Computed values

- La3PdAu3 [Imm2]: DFT (r2SCAN) ε$_2$ at 3 eV excluding the intraband (Drude) term 9.4, ε$_2$ at 5 eV excluding the intraband (Drude) term 6.6
- FeMnCr [P3m1, No. 156]: DFT (r2SCAN) ε$_2$ at 0.5 eV excluding the intraband (Drude) term 65, ε$_2$ at 0.75 eV excluding the intraband (Drude) term 51, ε$_2$ at 1 eV excluding the intraband (Drude) term 32, ε$_2$ at 1.25 eV excluding the intraband (Drude) term 29, ε$_2$ at 1.5 eV excluding the intraband (Drude) term 27, ε$_2$ at 2 eV excluding the intraband (Drude) term 28
- Sn$_2$PbSe$_3$ [P$\bar{3}$m1, No. 164]: r²SCAN+rVV10 ε$_2$ at 0.5 eV excluding the intraband (Drude) term 9.4, ε$_2$ at 0.75 eV excluding the intraband (Drude) term 9.8, ε$_2$ at 1 eV excluding the intraband (Drude) term 12, ε$_2$ at 1.25 eV excluding the intraband (Drude) term 17, ε$_2$ at 1.5 eV excluding the intraband (Drude) term 21, ε$_2$ at 2 eV excluding the intraband (Drude) term 37
- Au$_5$Mn$_2$ [C2/m, No. 12]: DFT (r2SCAN) ε$_2$ at 3 eV excluding the intraband (Drude) term 12, ε$_2$ at 5 eV excluding the intraband (Drude) term 6.7
- Ga$_2$Ru$_3$Sc [Cmmm, No. 65]: DFT (r2SCAN) ε$_2$ at 0.5 eV excluding the intraband (Drude) term 54, ε$_2$ at 0.75 eV excluding the intraband (Drude) term 34, ε$_2$ at 1 eV excluding the intraband (Drude) term 28, ε$_2$ at 1.25 eV excluding the intraband (Drude) term 21, ε$_2$ at 1.5 eV excluding the intraband (Drude) term 17, ε$_2$ at 2 eV excluding the intraband (Drude) term 13
- Ga$_2$PdCa$_5$ [I4/mcm, No. 140]: DFT (r2SCAN) ε$_2$ at 3 eV excluding the intraband (Drude) term 4.8, ε$_2$ at 5 eV excluding the intraband (Drude) term 4.4
- InZnHf$_2$ [P4/mmm, No. 123]: DFT (r2SCAN) ε$_2$ at 3 eV excluding the intraband (Drude) term 13, ε$_2$ at 5 eV excluding the intraband (Drude) term 9.3
- In$_4$PdIrBa$_2$ [Amm2, No. 38]: DFT (r2SCAN) ε$_2$ at 0.5 eV excluding the intraband (Drude) term 55, ε$_2$ at 0.75 eV excluding the intraband (Drude) term 45, ε$_2$ at 1 eV excluding the intraband (Drude) term 27, ε$_2$ at 1.25 eV excluding the intraband (Drude) term 26, ε$_2$ at 1.5 eV excluding the intraband (Drude) term 20, ε$_2$ at 2 eV excluding the intraband (Drude) term 14
- LaZr2Pd9 [P4/mmm]: DFT (r2SCAN) ε$_2$ at 3 eV excluding the intraband (Drude) term 18, ε$_2$ at 5 eV excluding the intraband (Drude) term 9.7
- Ga$_9$CuSc$_2$ [P4/mmm, No. 123]: DFT (r2SCAN) ε$_2$ at 3 eV excluding the intraband (Drude) term 15, ε$_2$ at 5 eV excluding the intraband (Drude) term 7.4
- Sn$_3$Ge$_2$Te$_6$ [R$\bar{3}$m, No. 166]: r²SCAN+rVV10 ε$_2$ at 0.5 eV excluding the intraband (Drude) term 43, ε$_2$ at 0.75 eV excluding the intraband (Drude) term 19, ε$_2$ at 1 eV excluding the intraband (Drude) term 7.8, ε$_2$ at 1.25 eV excluding the intraband (Drude) term 6.0, ε$_2$ at 1.5 eV excluding the intraband (Drude) term 12, ε$_2$ at 2 eV excluding the intraband (Drude) term 45
- Ca2PdAl3 [P63/mmc]: DFT (r2SCAN) ε$_2$ at 3 eV excluding the intraband (Drude) term 9.4, ε$_2$ at 5 eV excluding the intraband (Drude) term 6.3